{"compound": "GeSe with an amorphous structure", "system": "one Ar atom", "method": "transition-state theory on r2SCAN on r2SCAN+rVV10 geometries", "remark": "not checked against measurements; a learned potential made the glass; uncertain by an order of magnitude or more; a real film may be far more permeable; in some cells the top is approximate, as no saddle converged, or what the saddle joins is unconfirmed, or the barrier is only a lower bound for its path, or a lower path may be missing", "log10 of the permeability in mol/(m s Pa) (dilute gas, 25 °C, median over 5 cells)": -44.1, "log10 of the permeability in mol/(m s Pa) (dilute gas, 200 °C, median over 5 cells)": -32.9, "log10 of the permeability in mol/(m s Pa) (dilute gas, 400 °C, median over 5 cells)": -27.2}
{"compound": "hydrogenated amorphous carbon (a-C:H) with 36% H (modelled as C96H54)", "system": "one CO2 molecule, at one cell's bottleneck, in a ring of 23 C atoms, centred 1.52 Å from the nearest atom of the undisturbed glass, closest contact O to H 1.83 Å", "method": "transition-state theory on r2SCAN+rVV10", "remark": "not checked against measurements; the glass is a bond-switching model; may hold only below about 10^4 Pa; for the intact gas, which may also react with the glass; uncertain by an order of magnitude or more; a real film may be far more permeable", "log10 of the permeability in mol/(m s Pa) (that cell's, dilute gas, 25 °C)": -49.9}
{"compound": "Sc2O3 with an amorphous structure", "system": "one N2 molecule, at one cell's bottleneck, in a ring of 4 Sc and 4 O atoms, centred 1.6 Å from the nearest atom of the undisturbed glass, closest contact N to O 2.10 Å", "method": "transition-state theory on r2SCAN+rVV10", "remark": "not checked against measurements; a learned potential made the glass; bonds of the glass change; for the intact gas, which may also react with the glass; a lower path may be missing; uncertain by an order of magnitude or more; a real film may be far more permeable", "log10 of the permeability in mol/(m s Pa) (that cell's, dilute gas, 25 °C)": -109.1, "log10 of the permeability in mol/(m s Pa) (that cell's, dilute gas, 200 °C)": -74.7, "log10 of the permeability in mol/(m s Pa) (that cell's, dilute gas, 400 °C)": -57.2}
{"compound": "amorphous HfO2", "system": "one triplet O2 molecule", "method": "transition-state theory on PBE0-D3(BJ) on r2SCAN+rVV10 geometries", "remark": "not checked against measurements; a learned potential made the glass; the search can miss sites where the gas takes an electron or reacts; for the intact gas, which may also react with the glass; may be too low, as a cell with no path isn't counted; uncertain by an order of magnitude or more; a real film may be far more permeable; in some cells the gas only turns or shifts at the saddle, or the gas is partly an ion, which semilocal DFT favours, or some of the gas's spin passes to the glass, or a lower path may be missing, or the top is approximate, as no saddle converged", "log10 of the permeability in mol/(m s Pa) (dilute gas, 25 °C, median over 4 cells)": -87.0, "log10 of the permeability in mol/(m s Pa) (dilute gas, 200 °C, median over 4 cells)": -60.7, "log10 of the permeability in mol/(m s Pa) (dilute gas, 400 °C, median over 4 cells)": -47.3}
{"compound": "As2Se3 with an amorphous structure", "system": "one NO molecule, at one cell's bottleneck, centred 1.83 Å from the nearest atom of the undisturbed glass, closest contact N to Se 2.56 Å", "method": "transition-state theory on r2SCAN+rVV10", "remark": "not checked against measurements; a learned potential made the glass; the search can miss sites where the gas takes an electron or reacts; a lower path may be missing; uncertain by an order of magnitude or more; a real film may be far more permeable", "log10 of the permeability in mol/(m s Pa) (that cell's, dilute gas, 25 °C)": -25.7, "log10 of the permeability in mol/(m s Pa) (that cell's, dilute gas, 200 °C)": -21.9, "log10 of the permeability in mol/(m s Pa) (that cell's, dilute gas, 400 °C)": -19.9}
{"compound": "Al2SiO5 with an amorphous structure", "system": "one Ne atom, at one cell's bottleneck, in a ring of 3 Al, 3 Si and 6 O atoms, centred 1.65 Å from the nearest atom of the undisturbed glass, closest contact Ne to O 2.29 Å", "method": "transition-state theory on r2SCAN+rVV10", "remark": "not checked against measurements; a learned potential made the glass; bonds of the glass change; uncertain by an order of magnitude or more; a real film may be far more permeable", "log10 of the permeability in mol/(m s Pa) (that cell's, dilute gas, 25 °C)": -31.3, "log10 of the permeability in mol/(m s Pa) (that cell's, dilute gas, 200 °C)": -24.9, "log10 of the permeability in mol/(m s Pa) (that cell's, dilute gas, 400 °C)": -21.6, "log10 of the permeability in mol/(m s Pa) (that cell's, dilute gas, 900 °C)": -18.3}
{"compound": "La2Si2O7 with an amorphous structure", "system": "one Kr atom, at one cell's bottleneck, centred 1.67 Å from the nearest atom of the undisturbed glass, closest contact Kr to O 2.85 Å", "method": "transition-state theory on r2SCAN+rVV10", "remark": "not checked against measurements; a learned potential made the glass; bonds of the glass change; a lower path may be missing; the top is approximate, as no saddle converged; uncertain by an order of magnitude or more; a real film may be far more permeable", "log10 of the permeability in mol/(m s Pa) (that cell's, dilute gas, 25 °C)": -68.9, "log10 of the permeability in mol/(m s Pa) (that cell's, dilute gas, 200 °C)": -48.8, "log10 of the permeability in mol/(m s Pa) (that cell's, dilute gas, 400 °C)": -38.6, "log10 of the permeability in mol/(m s Pa) (that cell's, dilute gas, 900 °C)": -28.2}
{"compound": "standard-density a-SiO2 network prepared by the bond-switch technique", "system": "one Xe atom", "method": "transition-state theory on PBE0-D3(BJ) on r2SCAN+rVV10 geometries", "remark": "not checked against measurements; the glass is a bond-switching model; uncertain by an order of magnitude or more; a real film may be far more permeable", "log10 of the permeability in mol/(m s Pa) (dilute gas, 25 °C, median over 5 cells)": -56.1, "log10 of the permeability in mol/(m s Pa) (dilute gas, 200 °C, median over 5 cells)": -40.7, "log10 of the permeability in mol/(m s Pa) (dilute gas, 400 °C, median over 5 cells)": -32.9, "log10 of the permeability in mol/(m s Pa) (dilute gas, 900 °C, median over 5 cells)": -25.0}
{"compound": "Ga2O3 with an amorphous structure", "system": "one triplet O2 molecule", "method": "transition-state theory on rev-vdW-DF2 on r2SCAN+rVV10 geometries", "remark": "not checked against measurements; a learned potential made the glass; the search can miss sites where the gas takes an electron or reacts; uncertain by an order of magnitude or more; a real film may be far more permeable; in some cells the gas only turns or shifts at the saddle, or the gas is partly an ion, which semilocal DFT favours, or some of the gas's spin passes to the glass, or the barrier is only a lower bound for its path, or a lower path may be missing", "log10 of the permeability in mol/(m s Pa) (dilute gas, 25 °C, median over 5 cells)": -72.1, "log10 of the permeability in mol/(m s Pa) (dilute gas, 200 °C, median over 5 cells)": -51.3, "log10 of the permeability in mol/(m s Pa) (dilute gas, 400 °C, median over 5 cells)": -40.7}
{"compound": "AlN with an amorphous structure", "system": "one Ar atom, at one cell's bottleneck, in a ring of 6 Al and 6 N atoms, centred 1.68 Å from the nearest atom of the undisturbed glass, closest contact Ar to N 2.36 Å", "method": "transition-state theory on r2SCAN+rVV10", "remark": "not checked against measurements; a learned potential made the glass; bonds of the glass change; a lower path may be missing; uncertain by an order of magnitude or more; a real film may be far more permeable", "log10 of the permeability in mol/(m s Pa) (that cell's, dilute gas, 25 °C)": -141.2, "log10 of the permeability in mol/(m s Pa) (that cell's, dilute gas, 200 °C)": -94.4, "log10 of the permeability in mol/(m s Pa) (that cell's, dilute gas, 400 °C)": -70.6}
{"compound": "amorphous GeSe2", "system": "one Xe atom", "method": "transition-state theory on r2SCAN+rVV10", "remark": "not checked against measurements; a learned potential made the glass; uncertain by an order of magnitude or more; a real film may be far more permeable; in some cells what the saddle joins is unconfirmed, or counted from a lower form of the glass, or the top is approximate, as no saddle converged", "log10 of the permeability in mol/(m s Pa) (dilute gas, 25 °C, median over 5 cells)": -35.4, "log10 of the permeability in mol/(m s Pa) (dilute gas, 200 °C, median over 5 cells)": -27.5, "log10 of the permeability in mol/(m s Pa) (dilute gas, 400 °C, median over 5 cells)": -23.5}
{"compound": "amorphous GeS2", "system": "one CO2 molecule, at one cell's bottleneck, centred 2.67 Å from the nearest atom of the undisturbed glass, closest contact C to S 2.88 Å", "method": "transition-state theory on r2SCAN+rVV10", "remark": "not checked against measurements; a learned potential made the glass; may hold only below about 10^5 Pa; uncertain by an order of magnitude or more; a real film may be far more permeable", "log10 of the permeability in mol/(m s Pa) (that cell's, dilute gas, 25 °C)": -20.9}
{"compound": "TiSi2O6 with an amorphous structure", "system": "one N2 molecule", "method": "transition-state theory on r2SCAN+rVV10", "remark": "not checked against measurements; a learned potential made the glass; uncertain by an order of magnitude or more; a real film may be far more permeable", "log10 of the permeability in mol/(m s Pa) (dilute gas, 25 °C, median over 5 cells)": -33.8, "log10 of the permeability in mol/(m s Pa) (dilute gas, 200 °C, median over 5 cells)": -27.0, "log10 of the permeability in mol/(m s Pa) (dilute gas, 400 °C, median over 5 cells)": -23.5, "log10 of the permeability in mol/(m s Pa) (dilute gas, 900 °C, median over 5 cells)": -19.8}